Calculations on germanium replacing antimony in zinc-blende InSb (1 in 16) with DFT (LDA) (remark: doubtful: it includes the strain energy of another functional's geometry) yield a substitution energy E_sub of 0.5 eV.

Calculations on arsenic replacing sulfur (next to 3 Mo) in W3MoS2Se6 [No. 156] (1 in 6) with DFT-PBE yield a calculated highest occupied to lowest unoccupied eigenvalue gap of 0.000 eV.

With DFT-PBEsol, we obtain for the (110) surface of LiAg2Ga [Fm-3m] (4.4 Å film) a surface energy per unit area of 0.9 J m⁻².

Calculations on a (1 1 0)-oriented surface of B1 ZrN (9.6 Å film) with DFT-PBEsol yield an average nearest-neighbor distance of 2.200 Å, a distance between the top and bottom atomic planes of the slab of 7.881 Å and a shortest interatomic distance of 2.157 Å.

Calculations on a (1 1 1)-oriented surface of Mg2OsH6 [No. 225] (11.5 Å film) with DFT-PBEsol yield a distance between the top and bottom atomic planes of the slab of 9.808 Å and a shortest interatomic distance of 1.695 Å.

Calculations on a (11-20)-oriented surface of CoAg [No. 166] (5.4 Å film) with DFT-PBE yield a DOS within ~0.2 eV of EF of 1.200 states/eV per atom, a spin polarisation near the Fermi level of -71.39 % and a maximum site-projected spin moment of 1.887 Bohr magnetons.

With DFT-HSE06, we obtain for a neutral indium-on-gallium antisite defect (site 2 of 5) in InGa5Te6 [No. 8] (36-atom cell) a calculated maximum bandgap in the neighbourhood of the Fermi energy of 1.154 eV and a calculated highest occupied to lowest unoccupied eigenvalue gap of 1.154 eV.

Calculations on cadmium replacing gallium in Li2GaAlO4 [No. 12] (1 in 4) with DFT-PBEsol yield a length of lattice vector a of 9.738 Å, a b-axis length of 2.889 Å, a lattice parameter c of 5.045 Å, a mean dopant-site bond length (CN = 6) of 2.167 Å and a relative change in volume per atom of 3.256 %.

With GFN1-xTB (tight binding), we obtain for In4GaP3As2 [No. 8] a volume of 26 Å3/atom.

Calculations on a nanosheet of berndtite (SnS2) [No. 164] (2 layers) with PBE+D3(BJ) yield an electron band mass of 0.39 m_0.

With DFT-PBEsol, we obtain for a neutral Ru-on-Re antisite in ReRu [R-3m] (32-atom cell, Re-rich) a formation enthalpy of 0.0 eV.

With PET-MAD-S 1.6 (machine-learned potential), we obtain for a nanosheet of InSbSeSTe a formation energy of -0.4 eV atom⁻¹.

With revPBE, we obtain for Na6AsPSe8 [P-4] a directional harmonic mean hole mass ⟨1/mh*⟩⁻¹ of 0.911 m_0 and an excess enthalpy over a mechanical mixture of P-421c Na3AsSe4 and P-421c Na3PSe4 of 0.243 meV/atom.

With DFT (LDA), we obtain for TiSi2-type TiGe2 (remark: doubtful: it includes the strain energy of another functional's geometry) a formation energy of -0.5 eV atom⁻¹.

Calculations on a (0 0 1)-oriented surface of Sc2TaNbO8 [No. 71] (10.3 Å film) with revPBE yield a conduction band minimum below the vacuum level of 4.6 eV.

With DFT (LDA), we obtain for a (0 1 0)-oriented surface of CoCuSi2 [No. 31] (10.4 Å film) a vacuum work function of 4.9 eV.

With LDA (VWN), we obtain for a (0 0 1)-oriented surface of B1 YS (11.1 Å film) a DOS within ~0.2 eV of EF of 0.520 states/eV per atom.

With DFT-PBEsol, we obtain for WGeSi [Cm] a DOS within ~0.4 eV of EF of 0.195 states/eV per atom.

Calculations on bismuth replacing mercury (next to 4 S) in ordered HgS0.75Te0.25 [No. 115] (25% Bi) with DFT-PBEsol yield a length of lattice vector a of 4.611 Å, a lattice parameter c of 11.19 Å, a mean dopant-site bond length (CN = 4) of 2.699 Å and a relative change in volume per atom of 7.551 %.

Calculations on Cs2Zn2B2As3PO16 [No. 1] with DFT (LDA) yield an excess enthalpy over a mechanical mixture of P-1 CsZnBP2O8 and P-1 CsZnBAs2O8 of 2.432 meV/atom.

Calculations on half-Heusler CePdBi with PET-OMat-S (machine-learned potential) yield a volume of 27 Å3/atom.

Calculations on a (1 0 0)-oriented surface of Y2AlSnGe2 [No. 12] (20.8 Å film) with DFT-PBEsol (remark: doubtful: it includes the strain energy of another functional's geometry) yield a surface energy per unit area of 1.2 J m⁻².

Calculations on a (1 1 0)-oriented surface of MgIr2Si [No. 225] (8.4 Å film) with DFT (LDA) yield a DOS within ~0.2 eV of EF of 0.499 states/eV per atom.

Calculations on a neutral zirconium-on-palladium antisite defect (7-fold site) in ZrTiPd2Si4 [No. 6] (32-atom cell) with DFT-r2SCAN yield a DOS within ~0.4 eV of EF of 0.458 states/eV per atom.

With PBE+D3(BJ), we obtain for 1T-PtSe2 [No. 164] a DOS within ~0.4 eV of EF of 0.259 states/eV per atom.

With DFT-PBE, we obtain for indium replacing zirconium in Ba2ZrPbO6 [No. 123] (1 in 4) a length of lattice vector a of 6.061 Å, a lattice parameter c of 4.301 Å, a mean dopant-site bond length (CN = 6) of 2.169 Å and a relative change in volume per atom of 0.886 %.

Calculations on the (10-10) surface of In2AlP3 [P-3m1] (6.6 Å film) with DFT-r2SCAN (remark: doubtful: it includes the strain energy of another functional's geometry) yield a surface energy per unit area of 0.5 J m⁻².

With WC, we obtain for a neutral La vacancy in L12 LaPd3 [Pm-3m] (32-atom cell, Pd-rich) (remark: doubtful: it includes the strain energy of another functional's geometry) a formation enthalpy of 2.8 eV.

With DFT-PBEsol, we obtain for zinc replacing gallium in NaGaSi2O6 [No. 15] (1 in 4) a length of lattice vector a of 9.653 Å, a b-axis length of 8.750 Å, a lattice parameter c of 5.297 Å, a mean dopant-site bond length (CN = 6) of 2.065 Å and a relative change in volume per atom of 0.950 %.

Experiment gives Ag2O (Pn-3m) a formation enthalpy of -31.1 kJ/mol, or -0.107 eV/atom (298.15 K). Calculations on cubic Ag2O [Pn-3m] with DFT-r2SCAN (remark: doubtful: it includes the strain energy of another functional's geometry) yield a formation energy of -0.1 eV atom⁻¹.

With GFN1-xTB (tight binding), we obtain for a neutral selenium-on-sulfur antisite defect (site 1 of 3) in ordered MoSe1.25S0.75 [No. 1] (24-atom cell) (remark: doubtful: it relaxed to a cell whose proportions differ from the given one's by over 8%) a calculated maximum bandgap in the neighbourhood of the Fermi energy of 1.009 eV and a calculated highest occupied to lowest unoccupied eigenvalue gap of 1.009 eV.

With DFT-PBE, we obtain for TaVP2 [No. 44] a ⟨vF⟩ of 2.573 10⁵ m/s.